At the r²SCAN level, Mg₂Au₈Sb (space group C2/m) shows an imaginary dielectric function ε_2 (interband only) at 0.5 eV of 105, an imaginary dielectric function ε_2 (interband only) at 0.75 eV of 83, an imaginary dielectric function ε_2 (interband only) at 1 eV of 63, an imaginary dielectric function ε_2 (interband only) at 1.25 eV of 38, an imaginary dielectric function ε_2 (interband only) at 1.5 eV of 32 and an imaginary dielectric function ε_2 (interband only) at 2 eV of 19.